Computed values

1. zincblende indium phosphide, Pt-on-In substitution, charge +1, spin 1, about Cs symmetry, nucleus: In with 4 P at 2.55 to 2.60 Å, 4.15 Å from the atom with the most spin, mean of 2 alike: DD-PBE0 on HSE06 geometries (remark: the ground state is unsure) Voronoi atomic spin population ρ 0.021 electrons